Computed values

formula; space group; method; result
Se₂Ti₃; I4/mmm, no. 139; r2SCAN+rVV10; "imaginary dielectric function ε_2 (interband only) at 3 eV 14; imaginary dielectric function ε_2 (interband only) at 5 eV 6.7"
AlFeIrV; F4̄3m, no. 216; r2SCAN; "imaginary dielectric function ε_2 (interband only) at 3 eV 21; imaginary dielectric function ε_2 (interband only) at 5 eV 10"
HfNb2C3; Immm; r2SCAN; "imaginary dielectric function ε_2 (interband only) at 0.5 eV 28; imaginary dielectric function ε_2 (interband only) at 0.75 eV 34; imaginary dielectric function ε_2 (interband only) at 1 eV 19; imaginary dielectric function ε_2 (interband only) at 1.25 eV 13; imaginary dielectric function ε_2 (interband only) at 1.5 eV 9.4; imaginary dielectric function ε_2 (interband only) at 2 eV 7.3"
Ba₂Ge₃Mg₄Sn; P4̄m2, no. 115; r2SCAN; "imaginary dielectric function ε_2 (interband only) at 3 eV 20; imaginary dielectric function ε_2 (interband only) at 5 eV 5.8"
AgAu₂YZn₂; P3̄m1, no. 164; r2SCAN; "imaginary dielectric function ε_2 (interband only) at 0.5 eV 65; imaginary dielectric function ε_2 (interband only) at 0.75 eV 58; imaginary dielectric function ε_2 (interband only) at 1 eV 34; imaginary dielectric function ε_2 (interband only) at 1.25 eV 25; imaginary dielectric function ε_2 (interband only) at 1.5 eV 19; imaginary dielectric function ε_2 (interband only) at 2 eV 17"
CaNi2Zn5; Immm; r2SCAN; "imaginary dielectric function ε_2 (interband only) at 0.5 eV 104; imaginary dielectric function ε_2 (interband only) at 0.75 eV 56; imaginary dielectric function ε_2 (interband only) at 1 eV 35; imaginary dielectric function ε_2 (interband only) at 1.25 eV 28; imaginary dielectric function ε_2 (interband only) at 1.5 eV 20; imaginary dielectric function ε_2 (interband only) at 2 eV 11"
CoGa₅Mg; P4/mmm, no. 123; r2SCAN; "imaginary dielectric function ε_2 (interband only) at 0.5 eV 55; imaginary dielectric function ε_2 (interband only) at 0.75 eV 40; imaginary dielectric function ε_2 (interband only) at 1 eV 36; imaginary dielectric function ε_2 (interband only) at 1.25 eV 51; imaginary dielectric function ε_2 (interband only) at 1.5 eV 54; imaginary dielectric function ε_2 (interband only) at 2 eV 32"
La2Pd3AgGe4; P-4m2; r2SCAN; "imaginary dielectric function ε_2 (interband only) at 3 eV 7.8; imaginary dielectric function ε_2 (interband only) at 5 eV 7.3"
Al₂OY₄; I4/mmm, no. 139; r2SCAN; "imaginary dielectric function ε_2 (interband only) at 3 eV 7.4; imaginary dielectric function ε_2 (interband only) at 5 eV 6.0"
Ga₂TiZr₆; P6̄2m, no. 189; r2SCAN; "imaginary dielectric function ε_2 (interband only) at 3 eV 17; imaginary dielectric function ε_2 (interband only) at 5 eV 8.2"
Ti6RuRh5; Immm; r2SCAN; "imaginary dielectric function ε_2 (interband only) at 3 eV 22; imaginary dielectric function ε_2 (interband only) at 5 eV 13"
BiPt₂Zr₂; P4/mbm, no. 127; r2SCAN; "imaginary dielectric function ε_2 (interband only) at 3 eV 16; imaginary dielectric function ε_2 (interband only) at 5 eV 11"
Sr2Zn6Si3; P-62m; r2SCAN; "imaginary dielectric function ε_2 (interband only) at 3 eV 24; imaginary dielectric function ε_2 (interband only) at 5 eV 7.2"
Ag₃Ca₂Mg; P6₃/mmc, no. 194; r2SCAN; "imaginary dielectric function ε_2 (interband only) at 3 eV 2.0; imaginary dielectric function ε_2 (interband only) at 5 eV 4.6"
GaLa₃Pt₈; R3m, no. 160; r2SCAN; "imaginary dielectric function ε_2 (interband only) at 0.5 eV 70; imaginary dielectric function ε_2 (interband only) at 0.75 eV 38; imaginary dielectric function ε_2 (interband only) at 1 eV 25; imaginary dielectric function ε_2 (interband only) at 1.25 eV 22; imaginary dielectric function ε_2 (interband only) at 1.5 eV 22; imaginary dielectric function ε_2 (interband only) at 2 eV 23"
BiPt₆Sn; P4/mmm, no. 123; r2SCAN; "imaginary dielectric function ε_2 (interband only) at 0.5 eV 31; imaginary dielectric function ε_2 (interband only) at 0.75 eV 27; imaginary dielectric function ε_2 (interband only) at 1 eV 25; imaginary dielectric function ε_2 (interband only) at 1.25 eV 16; imaginary dielectric function ε_2 (interband only) at 1.5 eV 17; imaginary dielectric function ε_2 (interband only) at 2 eV 35"
MgYZn₃; Cmcm, no. 63; r2SCAN; "imaginary dielectric function ε_2 (interband only) at 0.5 eV 116; imaginary dielectric function ε_2 (interband only) at 0.75 eV 67; imaginary dielectric function ε_2 (interband only) at 1 eV 40; imaginary dielectric function ε_2 (interband only) at 1.25 eV 29; imaginary dielectric function ε_2 (interband only) at 1.5 eV 24; imaginary dielectric function ε_2 (interband only) at 2 eV 16"
AgCa₂Ni₃Sb₄; P4̄m2, no. 115; r2SCAN; "imaginary dielectric function ε_2 (interband only) at 3 eV 11; imaginary dielectric function ε_2 (interband only) at 5 eV 8.4"
Ge₂HgLa₂; P4/mbm, no. 127; r2SCAN; "imaginary dielectric function ε_2 (interband only) at 0.5 eV 32; imaginary dielectric function ε_2 (interband only) at 0.75 eV 23; imaginary dielectric function ε_2 (interband only) at 1 eV 23; imaginary dielectric function ε_2 (interband only) at 1.25 eV 26; imaginary dielectric function ε_2 (interband only) at 1.5 eV 24; imaginary dielectric function ε_2 (interband only) at 2 eV 20"
InTe₂Zr; P3̄m1, no. 164; r2SCAN+rVV10; "imaginary dielectric function ε_2 (interband only) at 0.5 eV 5.7; imaginary dielectric function ε_2 (interband only) at 0.75 eV 4.8; imaginary dielectric function ε_2 (interband only) at 1 eV 10; imaginary dielectric function ε_2 (interband only) at 1.25 eV 15; imaginary dielectric function ε_2 (interband only) at 1.5 eV 20; imaginary dielectric function ε_2 (interband only) at 2 eV 9.4"
AsSY₂; R3̄m, no. 166; r2SCAN; "imaginary dielectric function ε_2 (interband only) at 0.5 eV 5.5; imaginary dielectric function ε_2 (interband only) at 0.75 eV 1.4; imaginary dielectric function ε_2 (interband only) at 1 eV 0.58; imaginary dielectric function ε_2 (interband only) at 1.25 eV 0.33; imaginary dielectric function ε_2 (interband only) at 1.5 eV 0.26; imaginary dielectric function ε_2 (interband only) at 2 eV 0.99"
AgCuZn₅; P4/mmm, no. 123; r2SCAN; "imaginary dielectric function ε_2 (interband only) at 3 eV 11; imaginary dielectric function ε_2 (interband only) at 5 eV 3.2"
Ca2Au3Ga4; Cmce; r2SCAN; "imaginary dielectric function ε_2 (interband only) at 0.5 eV 137; imaginary dielectric function ε_2 (interband only) at 0.75 eV 72; imaginary dielectric function ε_2 (interband only) at 1 eV 47; imaginary dielectric function ε_2 (interband only) at 1.25 eV 38; imaginary dielectric function ε_2 (interband only) at 1.5 eV 27; imaginary dielectric function ε_2 (interband only) at 2 eV 16"
PtAu2Zn; P4/mmm; r2SCAN; "imaginary dielectric function ε_2 (interband only) at 0.5 eV 68; imaginary dielectric function ε_2 (interband only) at 0.75 eV 37; imaginary dielectric function ε_2 (interband only) at 1 eV 28; imaginary dielectric function ε_2 (interband only) at 1.25 eV 32; imaginary dielectric function ε_2 (interband only) at 1.5 eV 30; imaginary dielectric function ε_2 (interband only) at 2 eV 25"
AlIrPtSc; F4̄3m, no. 216; r2SCAN; "imaginary dielectric function ε_2 (interband only) at 3 eV 9.8; imaginary dielectric function ε_2 (interband only) at 5 eV 14"
Hf₆Rh₅Ru; Cmmm, no. 65; r2SCAN; "imaginary dielectric function ε_2 (interband only) at 3 eV 10; imaginary dielectric function ε_2 (interband only) at 5 eV 13"
Sc4MgGa3; R-3m; r2SCAN; "imaginary dielectric function ε_2 (interband only) at 3 eV 11; imaginary dielectric function ε_2 (interband only) at 5 eV 8.3"
Tb5Au2Bi; I4/mcm; r2SCAN; "imaginary dielectric function ε_2 (interband only) at 3 eV 9.1; imaginary dielectric function ε_2 (interband only) at 5 eV 7.7"
PdPtRhSc; Pmmm, no. 47; r2SCAN; "imaginary dielectric function ε_2 (interband only) at 0.5 eV 39; imaginary dielectric function ε_2 (interband only) at 0.75 eV 43; imaginary dielectric function ε_2 (interband only) at 1 eV 38; imaginary dielectric function ε_2 (interband only) at 1.25 eV 33; imaginary dielectric function ε_2 (interband only) at 1.5 eV 24; imaginary dielectric function ε_2 (interband only) at 2 eV 17"
La2Pd4Si3P; P4mm; r2SCAN; "imaginary dielectric function ε_2 (interband only) at 0.5 eV 39; imaginary dielectric function ε_2 (interband only) at 0.75 eV 34; imaginary dielectric function ε_2 (interband only) at 1 eV 23; imaginary dielectric function ε_2 (interband only) at 1.25 eV 16; imaginary dielectric function ε_2 (interband only) at 1.5 eV 12; imaginary dielectric function ε_2 (interband only) at 2 eV 11"
Cu₉Mg₂Yb; P6₃/mmc, no. 194; r2SCAN; "imaginary dielectric function ε_2 (interband only) at 0.5 eV 182; imaginary dielectric function ε_2 (interband only) at 0.75 eV 80; imaginary dielectric function ε_2 (interband only) at 1 eV 40; imaginary dielectric function ε_2 (interband only) at 1.25 eV 23; imaginary dielectric function ε_2 (interband only) at 1.5 eV 13; imaginary dielectric function ε_2 (interband only) at 2 eV 8.2"
AuCuTiZn; F4̄3m, no. 216; r2SCAN; "imaginary dielectric function ε_2 (interband only) at 3 eV 12; imaginary dielectric function ε_2 (interband only) at 5 eV 9.0"